DFT results

bare TiN(100) surface, Si2Cl6 adsorbed on a full inhibitor layer of aniline (bound by aniline → C6H6N* + ½ H2; 4.5 per nm²), 1.78 nm² supercell by optB88-vdW//r2SCAN+rVV10 (remark: not checked against measurements; its electronic state is in doubt) => adsorption energy for molecular (undissociated) adsorption, negative if favourable -0.55 eV
amorphous HfO₂ with 6.7 OH/nm², (cyclopentadienyl)trimethoxohafnium adsorbed on a full inhibitor layer of (dimethylamino)trimethylsilane (bound by SiMe3(NMe2) + H* → SiC3H9* + C2H7N; 2.5 per nm²), less one molecule per cell,, 1.19 nm² supercell by ωB97M-V//r2SCAN+rVV10 (remark: not checked against measurements; one patch of a glass that a learned potential made) => adsorption energy for molecular (undissociated) adsorption, negative if favourable -1.77 eV